DFT results

gas-phase dissociative ionization e⁻ + Sn(O)Me → SnMe⁺ + O + 2 e⁻ / CCSD(T)//ωB97X-D3(BJ) (remark: not checked against measurements) / E$_{th}$ (thermochemical, 0 K) 10.43 eV
H-terminated GaN(000$\bar{1}$) apart from the reaction site, reaction CH3* + H* → CH4(g) (recombinative desorption) at two neighbouring top atoms (N-CH3 and N-H), 75% H coverage of the top-layer atoms, lateral cell area 1.05 nm² / RPBE//r2SCAN+rVV10 (remark: not checked against measurements; its electronic state is in doubt) / reaction energy, final state = products on the surface before desorption 3.25 eV / E$_{des}$ of the gaseous product -0.09 eV
HCOO adsorbed on W(110), cell cross-section 1.14 nm^2 / rev-vdW-DF2 (remark: a forced packing, past saturation) / mean formation energy per adsorbate at 9.7 per nm², referenced to H$_2$O(g), CH$_4$(g) and H$_2$(g) 0.58 eV / mean formation energy per adsorbate at 10.5 per nm², referenced to H$_2$O(g), CH$_4$(g) and H$_2$(g) 0.84 eV / mean formation energy per adsorbate at 11.4 per nm², referenced to H$_2$O(g), CH$_4$(g) and H$_2$(g) 1.17 eV
bare monoclinic ZrO2(-111), C atom (bonded to 2 H, N and C; one of 3 alike) of intact adsorbed Hf(NEtMe)4, coverage 0.75 per nm² / r2SCAN on r2SCAN+rVV10 geometries / ground-state q$_{Bader}$(C) 0.41 e / Bader charge of C with the core hole (hole charge included) -0.73 e / number of electrons gained by the adsorbate on core-hole formation from Bader analysis, which overestimates the charge transfer 0.16 / range of initial-state C 1s core-level shifts among like atoms (max − min) 0.17 eV
Mo (molybdenum) [#229], vacancy-assisted diffusion of substitutional Al on Mo sites, path: the lowest for long-range travel / r²SCAN (remark: a rival form or path lies close; the same calculation in PBEsol missed its lab check) / lowest principal value of the elastic dipole difference, saddle point minus orientation-averaged ground state (positive = expansive) -4.6 eV / middle principal value of the elastic dipole difference between the transition state and the orientational average of the ground state, positive for expansion 0.8 eV / highest principal value of the activation elastic dipole tensor (saddle point minus orientation-averaged ground state, positive for expansion) 2.9 eV
amorphous InGaZnO4 (cooled at 3 K/ps), O atom (bonded to 1 In, 2 Ga and 1 Zn; 3.58 Å from the defect) at an O vacancy (charge 0; the missing O was bonded to 2 Ga and 1 Zn; nearest metals Zn at 1.4 Å, Ga at 1.6 Å, Ga at 2.6 Å, Ga at 3.2 Å and Zn at 3.5 Å) / r²SCAN (remark: such values missed their lab check; a learned potential made the glass) / ¹⁷O quadrupolar coupling constant C_Q 3.72 MHz / asymmetry parameter of the nuclear quadrupole interaction 0.22
a single Rh adatom at a B step (with a triangular microfacet), with In in every second site of its edge, of Rh(111) / RPBE (remark: the adatom is metastable, as it's lower once it enters or rearranges the surface; the added element's arrangement is assumed) / adatom energy at the step bottom relative to the terrace -0.752 eV
amorphous TiO2 with 4.1 OH per nm², reaction O-H* + HfCl4 → O-HfCl3* + HCl at a full inhibitor layer of bis(dimethylamino)dimethylsilane (bound by SiMe2(NMe2)2 + H* → SiC4H12N* + C2H7N; 2.0 per nm²), less one molecule per cell,, 1.46 nm² cell / HSE06-D3(BJ)//r2SCAN+rVV10 (remark: not checked against measurements; from a constrained structure, not a true saddle; one patch of a glass that a learned potential made) / ΔE‡ relative to the separated reactants -1.55 eV / activation barrier relative to the adsorbed state 0.50 eV / shift of the transition-state energy by the inhibitor, inhibited less uninhibited surface, each at its best site 0.12 eV
pair of neutral Li and Ge atoms in vacuum, collision treated classically, repulsive wall only, lowest state found, as a function of relative translational energy / scalar-relativistic CCSD(T) (remark: not checked against measurements) / cross section for momentum transfer at an energy of 100 eV 1.67 Å² / cross section for momentum transfer at an energy of 300 eV 0.853 Å² / cross section for momentum transfer at an energy of 1000 eV 0.335 Å² / cross section for momentum transfer at an energy of 3000 eV 0.127 Å²
gas-phase dissociation MoCl5(SMe2) → MoCl4(SMe2) + Cl / PBE0-D3(BJ)//ωB97X-D3(BJ) (remark: not checked against measurements) / bond dissociation energy at 0 K 1.75 eV
gas-phase reaction MoH2Cp2 → MoH2Cp + Cp / a collision-limit estimate on r2SCAN-D4//PBE0-D3(BJ) with Lindemann falloff (remark: not checked against measurements; a ground state's spin is unsure; the products need a change of spin) / log₁₀ k$_{ub}$ (s⁻¹), upper bound at T = 300 °C and p(N$_2$) = 100 Pa -19.6
gaseous SeO2, name: selenium dioxide / ωB97M-V//ωB97X-D3(BJ) / Se 4p weight in the excess-electron MO of the relaxed anion 51 % / O 2p weight in the excess-electron MO of the relaxed anion 46 % / root-mean-square orbital radius r$_{rms}$ of the excess electron (relaxed anion) 1.6 Å
diamond cubic elemental silicon, In–vacancy pair ($\mathrm{V_{Si}}$–$\mathrm{In_{Si}}$), charge -2, spin 1/2, about C2h symmetry, nucleus: Si with 4 Si at 2.35 to 2.36 Å, 3.91 Å from the atom with the most spin, mean of 4 alike / DD-PBE0 on HSE06 geometries / ∫(ρ↑ − ρ↓) dV over the atom's Voronoi cell 0.015 electrons
YCd$_3$ [#63], geometry optimized at the r²SCAN level, axis convention c < a < b / HSE06 + Boltzmann transport with a constant mean free path (remark: not checked against measurements) / transverse Lorentz-force magnetoresistance Δρ/ρ (mean over three axes, B × MFP = 100 T nm) 2.1 % / transverse Lorentz-force magnetoresistance Δρ/ρ (mean over three axes, B × MFP = 1000 T nm) 56 % / three-axis-averaged longitudinal orbital magnetoresistance at Bλ = 100 T·nm 0.90 % / three-axis-averaged longitudinal orbital magnetoresistance at Bλ = 1000 T·nm 16 %
gas-phase reaction Zn(C2H5)(dmap) → Zn(C2H5)(CH3) + CH3N(CH3)CH2CHO, dmap: 1-dimethylamino-2-propoxide / transition-state theory on PBE0-D3(BJ) with Lindemann falloff (remark: the same calculation in ωB97M-V missed its lab check on main-group rates) / log10 of the rate coefficient in s⁻¹ at 300 °C with N$_2$ as bath gas at 100 Pa -4.5
wurtzite GaN with 16.7% Mg and 16.7% Hf on the cation sublattice, 0 GPa, Ga$_{32}$Mg$_8$Hf$_8$N$_{48}$ quasirandom supercell, single configuration / DFT-LDA (remark: not checked against measurements) / static dielectric constant perpendicular to c at fixed strain 10.48 / c-axis static dielectric constant, strain-clamped 12.75
perovskite polymorph of SrSnO$_3$, P21/c phase, (111) film, biaxial strain of +2% / r2SCAN+rVV10 (remark: not checked against measurements) / E(strained) − E(stress-free) 47.0 meV per formula unit / average in-plane normal stress (positive in tension) 5.7 GPa
unimolecular decomposition of the isolated, weakly bound CHFClBr⁻ complex to CHFCl⁻ and atomic Br / ωB97M-V//ωB97X-D3(BJ) (remark: not checked against measurements) / E$_{diss}$ at 0 K 2.57 eV
bare amorphous Al2O3, C atom (bonded to 3 H and Al; one of 2 alike) of intact adsorbed AlMe2Cl, coverage 0.90 per nm² / PBEsol ΔSCF on r2SCAN+rVV10 geometries (remark: its lab check passed, but had no case like this; one small patch, and a learned potential made the glass; at best metastable, as a reacted form is lower) / E$_B$(C 1s) (adsorbate-free surface E$_{vac}$ = 0, calibrated to one experimental line) 288.92 eV
an isolated pair of neutral Na and Tl atoms, lowest electronic state found, relative to the separate atoms / scalar-relativistic ωB97M-V (remark: not checked against measurements) / interaction potential at an internuclear distance of 0.25 Å 8502.8 eV / interaction potential at an internuclear distance of 0.3 Å 5463.9 eV / interaction potential at an internuclear distance of 0.35 Å 3691.2 eV / interaction potential at an internuclear distance of 0.4 Å 2589.2 eV / interaction potential at an internuclear distance of 0.45 Å 1860.3 eV / interaction potential at an internuclear distance of 0.5 Å 1358.2 eV
clean (110) surface of RuAl, surface Ru atom (bonded to 6 Al and 4 Ru, and to Cl of the adsorbate; 0.2 Å above the adsorbate-free surface's top heavy atom; one of 4 alike) beside intact adsorbed TaCl5, surface concentration Γ = 1.00 nm⁻² / r2SCAN ΔSCF on r2SCAN+rVV10 geometries (remark: its lab check passed, but had no case like this; its calibration, in a metal, may not carry over; at best metastable, as a reacted form is lower) / Ru 3d5/2 binding energy (referenced to the Fermi level, calibrated to one measured line) 278.94 eV
surface reaction CH$_3$CH(ads) + O(ads) → CH$_3$C(ads) + OH(ads) on Ru(0001) / rev-vdW-DF2 / TS C···H distance (bond cleavage) 1.50 Å / H–O distance in the transition state, forming bond 1.38 Å / imaginary frequency of the transition state (magnitude, rigid slab) 1445 cm⁻¹ / net QTAIM charge on the adsorbate in the transition state -1.02 e / ZPVE correction to the forward barrier height -0.10 eV
SiGe (F-43m) with Ga replacing 0.926% of the Ge atoms (2.2×10²⁰ cm⁻³), ordered alloy phase, periodic dopants in the neutral charge state, undoped r2SCAN lattice vectors, spin-orbit effects omitted / r²SCAN (remark: the same calculation in HSE06 missed its lab check) / hole conductivity effective mass 0.290 mₑ / unscreened plasma energy ħω_p 1.02 eV
aqueous conversion of [In(C5H7NO4)(H2O)3]⁺ (distorted octahedral, singlet, ligand bound by 1 amine N and 2 carboxyl O) to [In(C5H8NO4)(OH)(H2O)3]⁺ (trigonal bipyramidal, singlet, ligand bound by 1 carboxyl O, protonated at amine N), balanced by liquid water; ligand, in any protonation state: L-glutamate / ωB97M-V/SMD//B3LYP-D4 with no outer waters (remark: not checked against measurements) / ΔG° at 25 °C 24.9 kJ/mol
Ta((CH3)3CN)(HN(CH3)2)(N(CH3)2)(NH2) adsorbed on N-terminated ε-TaN(10-11) / rev-vdW-DF2 / Bader charge on the adsorbate (net) -0.39 e / work function change upon adsorption at one adsorbate per 1.96 nm² -1.00 eV / maximum harmonic vibrational wavenumber of the adsorbate 3476 cm⁻¹
the gas-phase dissociative electron attachment e⁻ + C2H5I → CH2ICH2 + H⁻, parent molecule: iodoethane / r2SCAN-D4//ωB97X-D3(BJ) (remark: not checked against measurements) / E$_{th}$ (thermochemical, 0 K) 3.13 eV
polar o-phase of HfO$_2$ (Pca2_1) with Sn substituting 6.25% of the cations and 3.12% of the O sites left vacant without charge compensation, at zero stress, single quasirandom Hf$_{30}$Sn$_2$O$_{62}$ supercell without domain walls, tensor axes: 1 long axis, 3 along P (P = 0 in fluorite) / GGA-PBEsol (remark: not checked against measurements) / C11 342 GPa / C22 347 GPa / C33 349 GPa / C23 115 GPa / C13 99 GPa / C12 122 GPa
one Pd adatom on free-standing monolayer 1H-MoS$_2$ with one Mo replaced by Nb / RPBE on r2SCAN+rVV10 geometries (remark: the same calculation in r2SCAN+rVV10 missed its lab check) / adsorption energy at the most stable site, relative to the isolated atom (positive = bound) 1.92 eV / energy at the penetration transition state, referenced to the free atom 3.56 eV / most favorable site energy, adatom on the perfect sheet as reference -0.40 eV / relative energy of the pass-through transition state (zero: adatom on pristine sheet) 5.08 eV
wurtzite zinc(II) oxide [#186], S–N complex ($\mathrm{S_{O}}$–$\mathrm{N_{O}}$), charge -1, atom: Zn with 1 N at 1.90 Å, 2 O at 2.00 to 2.01 Å and 1 S at 2.27 Å, 1.9 Å from the defect / r²SCAN / Zn Bader charge q (ground state) 1.11 e / shift in the QTAIM atomic charge of Zn from its value in the defect-free crystal -0.16 e
a free-standing (-101) film of 8 cation layers cut from monoclinic (P21/c) HfO2, with 3 HF taken up on each face per 35 Å² cell / r2SCAN+rVV10 (remark: not checked against measurements) / mean cation q$_{Bader}$ (cation layer 1 from the surface, two-face average) 2.71 e / mean cation q$_{Bader}$ (cation layer 2 from the surface, two-face average) 2.66 e / mean cation q$_{Bader}$ (cation layer 3 from the surface, two-face average) 2.65 e / mean cation q$_{Bader}$ (cation layer 4 from the surface, two-face average) 2.65 e
amorphous 2:1:1 indium-gallium-zinc oxide, O vacancy (charge +1; the missing O was bonded to 2 In and 2 Zn; nearest metals Zn at 2.2 Å, In at 2.2 Å, In at 2.3 Å, Zn at 2.5 Å and Zn at 3.5 Å) / LAK on r2SCAN geometries (remark: not checked against measurements; a learned potential made the glass; it may ionize in a larger cell; this form is never the stable one in HSE06) / standard deviation of the full EPR spectrum due to In, Ga and H hyperfine splittings 152.9 mT / standard deviation of the full EPR spectrum due to In, Ga and H hyperfine splittings excluding the largest-contributing nucleus 90.1 mT / normalized participation ratio of the spin density (~170-atom cell) 0.124
pair of neutral Mg and Tl atoms in vacuum, lowest electronic state found, relative to the separated-atom limit / scalar-relativistic r2SCAN (remark: not checked against measurements; lacks spin-orbit coupling, which matters here) / interaction potential at an internuclear distance of 0.9 Å 198.5 eV / interaction potential at an internuclear distance of 1 Å 127.6 eV / interaction potential at an internuclear distance of 1.1 Å 82.41 eV / interaction potential at an internuclear distance of 1.2 Å 54.13 eV / interaction potential at an internuclear distance of 1.3 Å 36.22 eV / interaction potential at an internuclear distance of 1.4 Å 24.65 eV